compound & space group & functional & lowest optical vibration at Γ [cm⁻¹] & highest vibration at Γ, with the longitudinal shift [cm⁻¹] \\
\hline
InTeCl & Pnnm & r2SCAN+rVV10 & 23 & 327 \\
LiSrAs & Pnma & r2SCAN+rVV10 & 76 & 372 \\